{"formula": "hydroxylated (-111) face of monoclinic-phase HfO2 bearing 2.3 terminal and 2.3 bridging OH groups per square nanometer", "case": "surface Hf atom (bonded to 7 O; 1.9 Å below the adsorbate-free surface's top heavy atom) beside reacted F2 (split into 2 × F (on Hf)), areal coverage of 0.76 per square nanometer", "xc": "r2SCAN on r2SCAN+rVV10 geometries", "remark": "other products may be lower", "ground-state q_Bader(Hf) [e]": 2.63, "q_Bader(Hf) with the core hole (hole charge included) [e]": 2.79}
{"formula": "hafnon (hafnium silicate)", "case": "point defect Al_{Si}, charge -1, atom: Hf with 8 O at 2.13 to 2.29 Å, 3.0 Å from the defect", "xc": "DFT-r2SCAN", "Hf Bader charge q (ground state) [e]": 2.73, "Bader charge difference Δq of Hf (defective minus pristine crystal) [e]": -0.01}
{"formula": "Ir", "sg": "Fm-3m", "case": "Hf migration by the vacancy mechanism, on Ir's site, paired with a vacancy of Ir", "xc": "DFT-r2SCAN", "Bader charge of Hf in the lowest-energy configuration [e]": 1.88, "m_Hf, lowest-energy state [μ_B]": 0.0, "relaxation volume Ω_rel of the lowest-energy state [Å^3]": -0.4, "shortest Hf-Ir distance in the lowest-energy state [angstrom]": 2.69}
{"formula": "HZO", "sg": "Pc, No. 7", "case": "nearest-neighbor Mg_{Hf}–V_{O} pair, polar orthorhombic phase, Hf and Zr in alternate (001) planes, charge -2, on the O site with 2 Hf at 2.13 to 2.25 Å and 2 Zr at 2.13 to 2.26 Å, atom: Hf with 6 O at 2.06 to 2.21 Å, 2.1 Å from the defect", "xc": "DFT-r2SCAN", "remark": "the vacancy's electrons may be shared out unevenly", "Hf Bader charge q (ground state) [e]": 2.13, "Bader charge difference Δq of Hf (defective minus pristine crystal) [e]": -0.53}